Calculated properties

1. RhBa₂As in Amm2, #38: r2SCAN+rVV10 reflectivity (450 nm) 42 %, reflectivity (550 nm) 46 %, reflectivity (633 nm) 45 %, reflectivity (650 nm) 47 %
2. Al₃CrSc₂ in P6₃/mmc, #194: r²SCAN shear elastic modulus 79.7 GPa, elastic modulus (E) 186 GPa, ν 0.17, ρ 3.44 g cm⁻³, inverse volume compressibility 93.7 GPa, universal anisotropy index A^U 0.01
3. PtCdCuO₄ in Imma, #74: r²SCAN E_above_hull 22 meV atom⁻¹, cohesive energy Ec 4.02 eV/atom, ρ 8.42 g cm⁻³, formation energy with SOC -0.888 eV/atom
4. Cu₂Fe in I4/mmm, #139: r²SCAN density of states at the Fermi level 0.49 per eV per atom
5. C₁₄H₂₀FNOS in P2₁, #4: r2SCAN+rVV10 C–H nearest-neighbor distance 1.08 Å, C–F nearest-neighbor distance 1.35 Å, minimum C–C interatomic distance 1.38 Å, C–N nearest-neighbor distance 1.48 Å, O–S nearest-neighbor distance 1.49 Å
6. GaNi₁₄V in P4/mmm, #123: r²SCAN Drude plasma energy ħΩ_p 3.07 eV, square root of the mean-square Fermi velocity 1.92 ×10⁵ m/s, electrical resistivity times electron MFP 13.8 ×10⁻¹⁶ Ω m², minimum plasma frequency 2.62 eV, largest intraband plasma frequency 3.28 eV, resistivity scaling figure of merit ρλ for the best axis 12.9 ×10⁻¹⁶ Ω m²
7. Y2AlSiC in P21/m: r²SCAN (remark: metallic, and in good metals electrons carry most of the heat) bulk-to-shear modulus ratio 1.56, vl 6.38 km/s, transverse sound velocity 3.75 km/s, vm 4.15 km/s, characteristic Debye temperature Θ 458 K, minimum lattice thermal conductivity 1.1 W/m·K
8. Ag₂Sc₃Y in Pmc2₁, #26: r²SCAN width of the hyperbolic frequency range 0.00 eV, absorptive part ε2 of the interband dielectric function averaged from 800 to 2500 nm 34
9. Sn₃SrS₄ in Pm, #6: r2SCAN+rVV10 Sn–S nearest-neighbor distance 2.47 Å, Sr–S nearest-neighbor distance 2.99 Å
10. Zr₄MgC₃ in R3̄m, #166: r²SCAN (remark: metallic, and in good metals electrons carry most of the heat) bulk-to-shear modulus ratio 1.49, vl 6.53 km/s, transverse sound velocity 3.88 km/s, vm 4.30 km/s, characteristic Debye temperature Θ 508 K, minimum lattice thermal conductivity 1.3 W/m·K
11. SnAg₃Br₂F₆ in C2/m, #12: r²SCAN Ag 4d orbital occupancy per atom 9.8, occupied Ag 4d band center relative to the Fermi level -2.21 eV, Sn 5s orbital occupancy per atom 0.5, occupied Sn 5s band center relative to the Fermi level -7.61 eV, Sn 5p orbital occupancy per atom 0.7, occupied Sn 5p band center relative to the Fermi level -5.25 eV
12. Co₂LaB₂C in I4/mmm, #139: r²SCAN CIELAB lightness 80, a* (CIELAB colour) -2, CIELAB b* 4, chroma in the CIE L*a*b* colour space 5
13. LaBaSi₄N₇ in P6₃mc, #186: r²SCAN energy separation ΔE to the next valence band 0.20 eV
14. AlVAsO6 in P42nm: r2SCAN+U bulk modulus 251 GPa
15. InAu₂Mg₇ in I4/mmm, #139: r²SCAN interband part of Im ε(ω) at a photon energy of 0.5 eV 68, interband part of Im ε(ω) at a photon energy of 0.75 eV 45, interband part of Im ε(ω) at a photon energy of 1 eV 29, interband part of Im ε(ω) at a photon energy of 1.25 eV 20, interband part of Im ε(ω) at a photon energy of 1.5 eV 17, interband part of Im ε(ω) at a photon energy of 2 eV 24
16. InHf₄SiC₂ in P6̄m2, #187: r²SCAN ⟨V_Bader⟩(Hf) 13.6 Å^3, ⟨V_Bader⟩(In) 27.3 Å^3, ⟨V_Bader⟩(Si) 22.7 Å^3, ⟨V_Bader⟩(C) 14.0 Å^3
17. ZrMg₄ in I4/mmm, #139: r²SCAN Zr 4d orbital occupancy per atom 3.6, occupied Zr 4d band center relative to the Fermi level -1.07 eV
18. Hf3ZrSn2C2 in P3m1: r²SCAN real dielectric function ε1(633 nm) 3.4, absorptive part ε2 of the complex permittivity for 633 nm light 16
19. RaLi₂SiS₄ in I4̄2m, #121: r²SCAN energy separation ΔE to the next valence band 0.22 eV
20. InCo₅ in Cmmm, #65: r²SCAN absorption cross section per particle volume (C_abs/V) for a small sphere immersed in water, 400 to 700 nm 20 μm²/μm³, absorption cross section per particle volume (C_abs/V) for a small sphere immersed in water, 700 to 1350 nm 4.4 μm²/μm³
21. CoCrV in P4/nmm, #129: r²SCAN mean net atomic charge of V from Bader analysis 0.75 e, mean net atomic charge of Cr from Bader analysis -0.17 e, mean net atomic charge of Co from Bader analysis -0.58 e
22. CoLa₂CaO₆ in P1̄, #2: r2SCAN+U magnetic moment per atom 0.10 μB/atom
23. IrAuF₆ in P1̄, #2: r²SCAN magnetic polarization J 0.20 T
24. PbNa₄Si₂S₆ in C2, #5: r²SCAN volume 22.2 Å³ per atom